Computed values

crystal	symmetry	case	method	remark	principal component of A(⁶⁷Zn) with the smallest absolute value [MHz]	middle ⁶⁷Zn A-tensor principal value (ordered by magnitude) [MHz]	⁶⁷Zn principal hyperfine coupling constant (largest in magnitude) [MHz]
wurtzite gallium mononitride	P6₃mc	defect pair of Ga-site Cd and Ga-site Zn, charge -1, spin 1/2, about C1 symmetry, nucleus: Zn with 4 N at 2.00 to 2.02 Å, part of the defect, 2.01 Å from the atom with the most spin	HSE06	the isotropic part lacks core polarization	-23.9	-30.4	-40.0
InGaZnO4	P2/m	vacancy of O, Ga and Zn ordered in rows, charge +1, spin 1/2, on the O site with 3 In and 1 Zn at a mean 2.12 Å, about Cs symmetry, nucleus: Zn with 4 O at 1.92 to 2.15 Å, 3.78 Å from the atom with the most spin	HSE06	this charge is never the stable one; the isotropic part lacks core polarization	10.3	10.6	17.0
B4 zinc monoxide	-	defect pair of Zn-site Ag and Zn-site Li, charge 0, spin 1, about Cs symmetry, nucleus: Zn with 4 O at 1.92 to 2.01 Å, 3.34 Å from the atom with the most spin, mean of 2 alike	HSE06	the isotropic part lacks core polarization	-4.20	-4.51	-6.06
beta-gallium sesquioxide	-	defect pair of O-site N and Ga-site Zn, charge +3, spin 1/2, on the Ga site with 4 O at a mean 1.84 Å and the O site with 3 Ga at a mean 1.91 Å, about Cs symmetry, nucleus: Zn with 3 O at 1.85 to 1.92 Å, part of the defect, 2.35 Å from the atom with the most spin	HSE06	the isotropic part lacks core polarization	-1.50	-8.87	-10.5